Computed values

crystal	symmetry	case	method	remark	result
the gas-phase ligand exchange BBr3 + Si2H6 → BHBr2 + SiH3SiH2Br	-	-	transition-state theory with Eckart tunneling on ωB97M-V//ωB97X-D3(BJ)	not checked against measurements	log₁₀ of the rate coefficient in cm³ molecule⁻¹ s⁻¹ at 100 °C in the high-pressure limit -25.1; log₁₀ of the rate coefficient in cm³ molecule⁻¹ s⁻¹ at 200 °C in the high-pressure limit -22.8; log₁₀ of the rate coefficient in cm³ molecule⁻¹ s⁻¹ at 300 °C in the high-pressure limit -21.3; log₁₀ of the rate coefficient in cm³ molecule⁻¹ s⁻¹ at 400 °C in the high-pressure limit -20.2
breaking of the In-P bond in a cluster model of InP, InCl2(H2O)-PH2, on reaction with HCl in the aqueous phase	-	3 additional explicit water molecules, 1 M preassociated etchant, incoming ligand binds to the metal first	ωB97M-V/SMD//B3LYP-D4	this method missed its lab check; the change with temperature is unreliable; the metal has fewer neighbors than in many solids, so may react far more easily than its film; the metal may hold too few waters; ωB97M-V's barriers on metals are below measured ones	Gibbs free energy barrier at 80 °C (largest rise from the reactants or any preceding minimum) 49.7 kJ/mol; log10 of the per-bond transition state theory rate in s⁻¹ at 80 °C with 1 M preformed etchant complex 5.5
hydroxylated monoclinic ZrO2(-111) with 4.5 bridging OH nm⁻²	-	reaction O-H* + Hf(MeCp)2Me(OMe) → O-Hf(MeCp)2Me* + MeOH (Hf(MeCp)2Me(OMe) = methoxo(methyl)bis(methylcyclopentadienyl)hafnium), surface cell area 1.33 nm²	r2SCAN+rVV10	-	atoms-in-molecules (AIM) charge of the reacting H atom at the transition state 0.62 e; atoms-in-molecules (AIM) charge of the reacting Hf atom at the transition state 2.31 e
single Mn adatom on free-standing pristine monolayer h-BN under 4% biaxial tensile strain	-	-	RPBE on r2SCAN+rVV10 geometries	the same calculation in r2SCAN+rVV10 missed its lab check	−ΔE_ads at the most stable site, relative to the free atom -0.08 eV; transition-state energy relative to the isolated atom, for passage through the sheet 5.03 eV
CH3OH adsorbed on Si-terminated NiSi2(111)	-	-	rev-vdW-DF2	this method missed its lab check	binding energy to the surface (negative if bound) -0.48 eV; formation energy taking CH4(g), H2O(g) and H2(g) as reference states 0.70 eV
4H-SiC	-	interstitial zinc atom (Zn_i), 4H phase, in the +2 charge state	r2SCAN	-	shortest Zn–C distance around Zn (×4) 1.95 Å; Zn–C bond-stretching force constant (4 nearest C neighbours) 11.2 eV/Å²; shortest Zn–Si distance around Zn (×6) 2.35 Å; Zn–Si bond-stretching force constant (6 nearest Si neighbours) 7.6 eV/Å²
the gas-phase ion-pair formation e⁻ + iPrNH2 → CH3CHNH2⁺ + CH3⁻ + e⁻	-	parent molecule: isopropylamine	PBE0-D3(BJ)//ωB97X-D3(BJ)	not checked against measurements	thermodynamic threshold energy at 0 K 9.16 eV
In-Ga-Zn oxide (amorphous, 1:3:2 metal atomic ratio)	-	O atom (bonded to 1 In and 3 Ga; 3.75 Å from the defect) at interstitial H (charge -1; as H on metal; nearest metals Zn at 1.7 Å, Zn at 2.1 Å, Ga at 2.5 Å, In at 3.2 Å and Zn at 3.4 Å)	r2SCAN	such values missed their lab check; a learned potential made the glass; usually not the lowest form at this charge	¹⁷O quadrupolar coupling constant C_Q 2.94 MHz; electric-field-gradient (EFG) asymmetry η 0.88
Ge	Fd-3m	Sn dopant on the Ge lattice site at the Shockley partial with 30° between its line and Burgers vector, Burgers vector 1/6⟨112⟩, line along ⟨110⟩, glide plane (111), core structure: glide set, with its core atoms paired along the line, one defect per 16.1 Å of line	HSE06 on r2SCAN geometries	the same calculation in r2SCAN missed its lab check in Si; an electronic state is unsure	defect–dislocation interaction energy at defect charge q = 0, with attraction counted as positive 0.24 eV
amorphous InGaZnO4 with a low mass density of 5.53 g cm⁻³	-	O atom (neighbours Ga at 1.82 Å (which has 4 O), Zn at 1.89 Å (4 O), Zn at 1.90 Å (5 O)), defect-free quenched configuration #6	LAK ΔSCF on r2SCAN geometries	not checked against measurements; a learned potential made the glass	ΔEB(O 1s) with respect to the pristine-film O average -0.31 eV
reaction Ru(dmbd)(CO)* → Ru(dmbd)* + CO* on Ru(10-11)	-	dmbd: 2,3-dimethylbutadiene	optB88-vdW//rev-vdW-DF2	this method puts whole depositions too far uphill	reaction energy with each species adsorbed separately -0.02 eV
aqueous [Zn(C2H7NO)(H2O)4]²⁺	-	octahedral, singlet, ligand bound by 1 alcohol OH and 1 amine N, protonated at coordinated alcohol O; ligand, in any protonation state: ethanolamine	ωB97M-V/SMD//B3LYP-D4 with no outer waters	-	HOMO level -10.815 eV; LUMO level (possibly a diffuse orbital) 0.372 eV; implicit solvation energy -858.6 kJ/mol; total dipole moment (COM origin) 5.80 D
gas-phase dissociation C6H5F⁺ → C6H4F (SMILES Fc1[c]cccc1) + H⁺	-	parent molecule: fluorobenzene	ωB97M-V//ωB97X-D3(BJ)	not checked against measurements	energy change on dissociation at 0 K 9.39 eV
Th at the coincidence interface of Ir(111) with N-terminated wurtzite AlN(000-1)	-	one solute atom per 0.77 nm², matched at 4:3 surface cells, rotated by 30°, AlN strained by 1% and 1%	PBEsol	not checked against measurements; an idealized interface, with no sites tried inside the AlN	minimum segregation energy over all sites, relative to a substitutional site in bulk Ir (negative if bound) -4.02 eV
SrSn4	Cmcm	r2SCAN structure, axes a < c < b	LAK	-	mean Fermi velocity vF 9.09 ×10⁵ m/s
gas-phase bond fission of ZrF3(OH) yielding ZrF2(OH) + F	-	-	r2SCAN-D4//ωB97X-D3(BJ)	not checked against measurements	energy required to break the bond at T = 0 K 6.70 eV